First-principles data

r2SCAN predicts that a neutral Sr interstitial in Sr3MgAg8 [Cm] (36-atom cell, from the pure elements) (remark: doubtful: a label or description may not fit the structure that was computed) has a formation energy of 1.11 eV. PET-OMat-S (machine-learned potential) predicts that a neutral Yb-site vacancy in cubic ytterbium phosphide [Fm-3m, no. 225] (32-atom cell, Yb-rich) has a formation energy of 6.25 eV. r2SCAN predicts that a neutral S vacancy in LiTlSSe [I212121] (32-atom cell, from the pure elements) has a formation energy of 1.45 eV. PBEsol predicts that neutral interstitial Y in cubic Ga3Y [Pm-3m, no. 221] (32-atom cell, Y-rich) has a formation energy of 0.38 eV.